First-principles data

[r2SCAN] TiRuAl2Si2 (F222): V/N = 14.0 Å³/atom
[r2SCAN+rVV10] monoclinic CuAgAsP3 (P2_1/c, monoclinic): formation energy = -0.05 eV/atom
[r2SCAN, of the electrons alone, at long wavelengths] monoclinic CsNbO2F2 (Pc, monoclinic): birefringence magnitude = 0.301, real part of the refractive index = 1.822
[HSE06] CsRb2GaOS2 (P21/c), temperature: 300: c-axis κl at room temperature obtained by solving the BTE at the HSE06 level = 0.38 W m-1 K-1
[r2SCAN] monoclinic Pt2P2HS2Cl (Pc, monoclinic): V/N = 20.4 Å³/atom
[r2SCAN+U] monoclinic copper(II) titanate (CuTiO3) (Cm, monoclinic): total magnetic moment per atom = 0.00 μ_B/atom
[r2SCAN] trigonal KLuMg6S8 (P-3m1, trigonal): formation energy = -1.76 eV/atom
[G0W0 from r2SCAN, with spin-orbit coupling where it matters, at 300 K] cubic perovskite rubidium tantalate: conduction-band density of states mass from G₀W₀ = 0.76 m₀